Simulation summary

Mn2YRaO5 (P4/mmm, tetragonal) | r2SCAN | density: 7.08 g cm⁻³ | E_compound − E_competing phases: -38 meV atom⁻¹ | cohesive energy per atom: 5.68 eV/atom | DOS at the Fermi level: 0.09 per eV per atom
ZrMgLi2O4 (I-4m2, tetragonal) | r2SCAN | density: 4.05 g cm⁻³ | E_compound − E_competing phases: 15 meV atom⁻¹ | cohesive energy per atom: 5.69 eV/atom
ordered MgCr2Se0.5S3.5 (R3m, rhombohedral) | r2SCAN | maximum magnetic moment on an individual atom: 2.82 Bohr magnetons | J_s: 0.52 T | energy change from FM to the most stable non-FM ordering: 10 meV per magnetic atom
Tl3VO4 (thallium(I) orthovanadate) (Pmn21, orthorhombic) | r2SCAN | magnetic moment per atom: 0.0 μB/atom
MnAgF3 (R-3, rhombohedral) | r²SCAN+U (remark: the magnetic order is undecided) | maximum magnetic moment on an individual atom: 4.24 Bohr magnetons | J_s: 0.79 T | energy change from FM to the most stable non-FM ordering: 0.0 meV per magnetic atom
AgInTe2 (I-42d) | PBEsol | theoretical minimum vertical gap between the valence and conduction bands: 0.08 eV [experiment: smallest direct gap = 1.12 eV (300 K, absorption)]
NiBaS2 (I212121, orthorhombic) | r2SCAN | formation enthalpy: -1.3 eV/atom
ZrCl2 (zirconium(II) chloride) (R-3, rhombohedral) | r²SCAN+D4 | formation enthalpy: -1.9 eV/atom [experiment: ZrCl2 (phase not stated): formation enthalpy = -120 kcal/mol, or -1.73 eV/atom (single crystal, 298.15 K)]
MnCl3 (manganese trichloride) (C2/m, monoclinic) | r²SCAN+rVV10 | volume per atom: 23 Å3/atom
NiVO4 (C2/c) | r2SCAN | volume per atom: 11 Å3/atom
AuBiCs2F6 (Fm-3m, cubic) | DD-r²SCANH with spin-orbit coupling | theoretical E_gap: 3.9 eV
Ni3Li2F12 (R-3, rhombohedral) | r2SCAN (remark: the magnetic order is undecided) | maximum magnetic moment on an individual atom: 1.63 Bohr magnetons | J_s: 0.14 T | energy change from FM to the most stable non-FM ordering: 0.0 meV per magnetic atom